1. gaseous PtH(SiH3)(CH3)2: ωB97X-D3(BJ) (remark: a species has a lower, rearranged form) dipole moment 0.50 D